Y,Ta co-doped antipolar orthorhombic Pbca HfO$_{2}$ with 6.25% Y and 6.25% Ta on the cation sites (zero pressure, one Hf$_{28}$Y$_{2}$Ta$_{2}$O$_{64}$ SQS) was studied in r2SCAN+rVV10, where its effective coordination number around O equals 3.4 and its average bond length of O equals 2.130 Å.
Within r2SCAN+rVV10, antipolar Pbca-Hf$_{0.5}$Zr$_{0.5}$O$_{2}$ with 12.5% of the host cations replaced by lanthanum and 3.12% of the oxygen sites left vacant to compensate (zero pressure, one Hf$_{14}$Zr$_{14}$La$_{4}$O$_{62}$ SQS) is found to have an effective coordination number around O of 3.2 and an average bond length of O of 2.147 Å.
Sn-doped monoclinic Hf$_{0.5}$Zr$_{0.5}$O$_{2}$ (P21/c) with 37.5% of cation sites substituted (zero pressure, one Sn$_{12}$Hf$_{10}$Zr$_{10}$O$_{64}$ SQS) was studied in r2SCAN+rVV10 (remark: the monoclinic phase is strongly distorted), where its effective coordination number around O equals 3.0 and its average bond length of O equals 2.095 Å.
monoclinic (P21/c) HfO2 with La on 6.25% of the cation sites and Ta on 6.25% of the cation sites (clamped to the polar phase's (001) plane at -2% biaxial strain, in its own lowest orientation, one quasi-random Hf28La2Ta2O64 cell) was studied in r2SCAN+rVV10, where its effective coordination number around O equals 3.3 and its average bond length of O equals 2.109 Å.
Within r2SCAN+rVV10, La-doped tetragonal (P42/nmc) Hf$_{0.5}$Zr$_{0.5}$O$_{2}$ with La on 6.25% of cation sites and compensating vacancies on 1.56% of O sites (in-plane lattice fixed to the polar phase's (111) plane at +1% biaxial strain, most stable orientation of this phase, one Hf$_{15}$Zr$_{15}$La$_{2}$O$_{63}$ special quasirandom structure) (remark: the tetragonal cell is distorted, and is tetragonal only on average) is found to have an effective coordination number around O of 3.3 and an average bond length of O of 2.148 Å.
polar orthorhombic (Pca21) Hf$_{0.5}$Zr$_{0.5}$O$_{2}$ with Ti on 6.25% of the cation sites (in-plane lattice fixed to the polar phase's (001) plane at +1% biaxial strain, most stable orientation of this phase, one Hf$_{15}$Zr$_{15}$Ti$_{2}$O$_{64}$ special quasirandom structure) was studied in r2SCAN+rVV10, where its effective coordination number around O equals 3.3 and its average bond length of O equals 2.127 Å.
La+Nb co-substituted ZrO$_{2}$ with the tetragonal P42/nmc structure (cation-site fractions: 12.5% La, 12.5% Nb) (zero pressure, one Zr$_{24}$La$_{4}$Nb$_{4}$O$_{64}$ SQS) was studied in r2SCAN+rVV10 (remark: the tetragonal cell is distorted, and is tetragonal only on average), where its effective coordination number around O equals 2.9 and its average bond length of O equals 2.130 Å.
vacancy-compensated antipolar Pbca-ZrO$_{2}$ (6.25 cation% Y, 6.25 cation% Sc, 3.12% of O sites vacant) (zero pressure, one Zr$_{28}$Y$_{2}$Sc$_{2}$O$_{62}$ SQS) was studied in r2SCAN+rVV10, where its effective coordination number around O equals 3.4 and its average bond length of O equals 2.147 Å.
Within r2SCAN+rVV10, Mg-doped tetragonal (P42/nmc) Hf$_{0.5}$Zr$_{0.5}$O$_{2}$ with Mg on 3.12% of cation sites and compensating vacancies on 1.56% of O sites (zero pressure, one Zr$_{16}$Hf$_{15}$MgO$_{63}$ SQS) is found to have an effective coordination number around O of 3.4 and an average bond length of O of 2.144 Å.
antipolar Pbca-Hf$_{0.5}$Zr$_{0.5}$O$_{2}$ with 3.12% of the host cations replaced by calcium and 1.56% of the oxygen sites left vacant to compensate (in-plane lattice fixed to the polar phase's (001) plane at +1% biaxial strain, most stable orientation of this phase, one Zr$_{16}$Hf$_{15}$CaO$_{63}$ special quasirandom structure) was studied in r2SCAN+rVV10, where its effective coordination number around O equals 3.4 and its average bond length of O equals 2.143 Å.
wurtzite ZnO with Li on 16.7% of the cation sites and Al on 16.7% of the cation sites (stress-free, one quasi-random Zn32Li8Al8O48 cell) was studied in r2SCAN+rVV10, where its effective coordination number around O equals 3.7 and its average bond length of O equals 1.908 Å.
Within r2SCAN+rVV10, Si-doped t-Hf$_{0.5}$Zr$_{0.5}$O$_{2}$ (P42/nmc, 6.25% Si on cation sites) (in-plane lattice fixed to the polar phase's (001) plane at +1% biaxial strain, most stable orientation of this phase, one Hf$_{15}$Zr$_{15}$Si$_{2}$O$_{64}$ special quasirandom structure) (remark: the tetragonal cell is distorted, and is tetragonal only on average) is found to have an effective coordination number around O of 2.9 and an average bond length of O of 2.071 Å.